cyclo[CCCHCHCHCH]* → CCHCHCHCHC* on Si-terminated Mo5Si3(110) by rev-vdW-DF2 → C-C distance in the transition state (breaking bond) 2.14 Å, magnitude of the transition state's imaginary frequency (rigid slab) 267 cm-1, net Bader charge on the adsorbate in the transition state -1.88 e, zero-point correction to the forward barrier -0.15 eV
reaction CH3C(C)NCCHN* → CH3C(C)NC* + HCN* on the Al/Co termination of CoAl(110) precovered by AlCl at 3.3 per nm², supercell area of 0.91 nm² by rev-vdW-DF2 (remark: the barrier may be too high, as the path starts above the reactants' lowest state) → C-C distance in the transition state (breaking bond) 1.92 Å, magnitude of the transition state's imaginary frequency (rigid slab) 527 cm-1, net Bader charge on the adsorbate in the transition state -2.47 e, zero-point correction to the forward barrier -0.13 eV
ring-opening step cyclo[C(CHCH)CHCHCHCH]* -> CHCHCHCHCCHCH* on the Rh(100) surface by rev-vdW-DF2 → C-C distance in the transition state (breaking bond) 2.01 Å, magnitude of the transition state's imaginary frequency (rigid slab) 400 cm-1, net Bader charge on the adsorbate in the transition state -0.54 e, zero-point correction to the forward barrier -0.07 eV